DFT results

gas-phase dissociative ionization e⁻ + ZnEt(SMe) → ZnEt + SMe⁺ + 2 e⁻ by B2GP-PLYP-D3(BJ)//ωB97X-D3(BJ) (remark: not checked against measurements) -> thermochemical threshold at 0 K 12.41 eV
amorphous Sc2O3, reaction Sc-O + H2O → Sc-OH + H-O of one molecule with one Sc-O bond, at one 2.04 Å bond picked as typical, with the attacked Sc bonded to 5 O, and the leaving O to 4 Sc at angles of 88°, 89° and 134° to the bond by PBE0-D3(BJ) on r²SCAN+rVV10 geometries (remark: a learned potential made the glass; the molecule falls apart with no barrier; the attacked bond doesn't fully break) -> computed product-state energy gap of the cell at the Gamma point 6.31 eV
acac* + HCOOH* → Hacac* + HCOO* on Cu(111), Hacac: acetylacetone (enol), acac: acetylacetonate by optB88-vdW//rev-vdW-DF2 (remark: not checked against measurements) -> ΔE_rxn (species adsorbed separately) -0.48 eV
free-standing (10-11) film of 3 cation layers cut from hexagonal (P-3m1) La2O3, bare slab, Miller indices for a 3.9 × 3.9 × 6.1 Å cell by r²SCAN+rVV10 (remark: not checked against measurements; the film left that phase as it relaxed, and what it became depends on the search) -> mean cation q_Bader (cation layer 1 from the higher-E_vac face) 2.03 e, mean cation q_Bader (cation layer 2 from the higher-E_vac face) 2.11 e, mean cation q_Bader (cation layer 3 from the higher-E_vac face) 1.99 e
gas-phase reaction GaMe3(OH2) → GaMe3 + H2O by a collision-limit estimate on ωB97M(2)//PBE0-D3(BJ) (remark: not checked against measurements; at the collision or kT/h limit) -> log10 of the upper limit to the high-pressure-limit rate constant (s⁻¹) at 400 °C 13.1
two-atom system of uncharged H and Sc in free space, energy: CM frame, scattering: classical, potential: repulsive part, state: lowest found by scalar-relativistic ωB97M-V (remark: not checked against measurements) -> elastic momentum-transfer cross section Qm at 100 eV 0.806 Å², elastic momentum-transfer cross section Qm at 300 eV 0.353 Å², elastic momentum-transfer cross section Qm at 1000 eV 0.106 Å², elastic momentum-transfer cross section Qm at 3000 eV 0.0281 Å²
OH-terminated α-cristobalite SiO2(101), 4.9 single SiOH/nm², reaction O-Mo(NtBu)2(NMe2)* + H → O-Mo(NtBu)2* + HNMe2 (ligand's removal by a hydrogen atom; following O-H* + Mo(NtBu)2(NMe2)2 → O-Mo(NtBu)2(NMe2)* + HNMe2; the grafted Mo is bonded to one O of the surface), surface supercell of 1.63 nm² by HSE06-D3(BJ)//r²SCAN+rVV10 (remark: not checked against measurements) -> energy change on going from the separated reactants to the separated products -0.73 eV, reaction energy ΔE, separated reactants → adsorbed products (before desorption) -2.19 eV, desorption energy of the volatile product 1.47 eV
HF-induced Si–Si bond scission in the silicon model cluster Si(SiH3)2F–SiH3 in the aqueous phase, 3 added explicit waters, c(etchant) = 1 mol/L, along the associative path by ωB97M-V/SMD//B3LYP-D4 (remark: this method missed its lab check) -> ΔE_elec of the reactant complex vs. separated reactants -28.6 kJ/mol, electronic energy of TS1 (Si–F bond formation and H transfer) relative to the separated reactants -22.3 kJ/mol, ΔEel(separated reactants → intermediate adduct) -22.1 kJ/mol, relative electronic energy of the product complex (separated reactants set to zero) -120.7 kJ/mol
gas-phase dissociation CuCp(NMe3)⁺ → Cu(NMe3) + Cp⁺ by ωB97M-V//ωB97X-D3(BJ) (remark: not checked against measurements) -> dissociation energy D_0 4.95 eV
orthorhombic ZrO2 (Pca21, No. 29) with 6.25% of its cations replaced by Y, one (001) cation plane being filled before the adjacent one is started, and 1.56% of its O sites left vacant to balance the charge, zero stress, Zr30Y2O63 supercell, single domain, axis 1 ∥ long axis, axis 3 ∥ P (fluorite reference) by r2SCAN meta-GGA (remark: not checked against measurements) -> d33 piezoelectric coefficient 0.1 pm/V, d31 piezoelectric coefficient -0.9 pm/V, d32 piezoelectric coefficient -4.2 pm/V, d15 piezoelectric coefficient -1.8 pm/V, d24 piezoelectric coefficient 13.9 pm/V, effective piezoelectric coefficient d33,f of a clamped film along c -1.54 pm/V
Si(100)-(2×1):H with H–Si–Si–H dimers, N atom (in C6H18N3Sn; bonded to 2 C and Sn; one of 3 alike) of reacted Sn(NMe2)4 (split into C6H18N3Sn (on Si) and C2H6N (on Si)), θ = 0.85 nm⁻² by r²SCAN+rVV10 (remark: other products may be lower) -> interatomic distance between bonded N and C atoms 1.46 Å, interatomic distance between bonded N and Sn atoms 2.07 Å, vertical distance above the highest heavy atom of the adsorbate-free surface 4.0 Å
unpassivated clean AlAs(110) surface, reaction Sb (adatom) + As (top layer) → Sb (top layer) + As (adatom) (incorporation of an adatom), surface supercell of 1.36 nm² by r²SCAN+rVV10 -> bond length averaged over the Sb adatom's bonds to the host lattice 2.95 Å, mean length of the bonds between antimony in the uppermost layer and neighbouring host atoms 2.64 Å